Simulation summary

Task: estimate the PBE0 with 44% exact exchange result for CdF4Mg (No. 13) (share: 44).
Answer: band gap by PBE0 with 44% exact exchange 9.53 eV